Calculated properties

## Zn₄La₃Ge₂ (C2/m)
r2SCAN meta-GGA results
4s-projected electron count per Ge site in the occupied bands: 1.5
occupied Ge 4s band center relative to the Fermi level: -8.35 eV
4p-projected electron count per Ge site in the occupied bands: 3.5
occupied Ge 4p band center relative to the Fermi level: -2.06 eV

## PdRh2Te4 (C2/m)
r2SCAN meta-GGA results
5p-projected electron count per Te site in the occupied bands: 4.1
occupied Te 5p band center relative to the Fermi level: -3.77 eV

## AgGa3Al3 (P-1)
r2SCAN meta-GGA results
4d-projected electron count per Ag site in the occupied bands: 9.7
occupied Ag 4d band center relative to the Fermi level: -5.91 eV
4s-projected electron count per Ga site in the occupied bands: 1.2
occupied Ga 4s band center relative to the Fermi level: -5.59 eV
4p-projected electron count per Ga site in the occupied bands: 2.0
occupied Ga 4p band center relative to the Fermi level: -4.49 eV

## MoHf₆Sb₂ (P6̄2m)
r2SCAN meta-GGA results
5d-projected electron count per Hf site in the occupied bands: 3.1
occupied Hf 5d band center relative to the Fermi level: -2.02 eV
4d-projected electron count per Mo site in the occupied bands: 5.5
occupied Mo 4d band center relative to the Fermi level: -2.21 eV
5s-projected electron count per Sb site in the occupied bands: 1.4
occupied Sb 5s band center relative to the Fermi level: -10.57 eV

## BaCa4Mg2 (Cmmm)
r2SCAN meta-GGA results
5p-projected electron count per Ba site in the occupied bands: 6.0
occupied Ba 5p band center relative to the Fermi level: -14.52 eV

## BiInPd (Cmcm)
r2SCAN+rVV10 results
4d-projected electron count per Pd site in the occupied bands: 9.4
occupied Pd 4d band center relative to the Fermi level: -3.25 eV
5s-projected electron count per In site in the occupied bands: 1.1
occupied In 5s band center relative to the Fermi level: -6.14 eV
5p-projected electron count per In site in the occupied bands: 2.0
occupied In 5p band center relative to the Fermi level: -3.68 eV

## Zn₄Au₃La (P4/mmm)
r2SCAN meta-GGA results
5d-projected electron count per La site in the occupied bands: 2.3
occupied La 5d band center relative to the Fermi level: -2.61 eV
4f-projected electron count per La site in the occupied bands: 0.2
occupied La 4f band center relative to the Fermi level: -1.95 eV
5d-projected electron count per Au site in the occupied bands: 9.7
occupied Au 5d band center relative to the Fermi level: -5.10 eV

## WRbBr₆ (C2/c)
r2SCAN+U+rVV10 results
4p-projected electron count per Rb site in the occupied bands: 6.0
VBM-referenced center of mass of the occupied Rb 4p partial DOS: -9.79 eV
5d-projected electron count per W site in the occupied bands: 4.3
4p-projected electron count per Br site in the occupied bands: 5.3
VBM-referenced center of mass of the occupied Br 4p partial DOS: -2.11 eV

## Pd₉Si₂Sb (P4/mmm)
r2SCAN meta-GGA results
5p-projected electron count per Sb site in the occupied bands: 3.0
occupied Sb 5p band center relative to the Fermi level: -5.26 eV

## Pt₂FeZr₅ (Pbam)
r2SCAN meta-GGA results
4d-projected electron count per Zr site in the occupied bands: 3.0
occupied Zr 4d band center relative to the Fermi level: -2.13 eV
3d-projected electron count per Fe site in the occupied bands: 7.0
occupied Fe 3d band center relative to the Fermi level: -2.08 eV
5d-projected electron count per Pt site in the occupied bands: 8.8
occupied Pt 5d band center relative to the Fermi level: -4.02 eV

## Ga₃Li₂SbO₈ (R3̄m)
r2SCAN meta-GGA results
4s-projected electron count per Ga site in the occupied bands: 0.5
VBM-referenced center of mass of the occupied Ga 4s partial DOS: -5.04 eV
4p-projected electron count per Ga site in the occupied bands: 0.7
VBM-referenced center of mass of the occupied Ga 4p partial DOS: -3.03 eV
5s-projected electron count per Sb site in the occupied bands: 0.7
VBM-referenced center of mass of the occupied Sb 5s partial DOS: -7.40 eV

## BaLaPd2Sb2 (P-3m1)
r2SCAN+rVV10 results
5p-projected electron count per Ba site in the occupied bands: 6.0
occupied Ba 5p band center relative to the Fermi level: -13.37 eV
5d-projected electron count per La site in the occupied bands: 1.9
occupied La 5d band center relative to the Fermi level: -2.28 eV
4f-projected electron count per La site in the occupied bands: 0.2
occupied La 4f band center relative to the Fermi level: -1.47 eV